Computed values

- ZnCdSe₄ in P2₁/c: LDA heat of formation -0.32 eV per atom
- FePd₆In in P4/mmm, Tl-on-In substitution (Tl_{In}), on 1 of 4 sublattice sites: MACE-MPA-0 (machine-learned potential) ΔE_sub 1.01 eV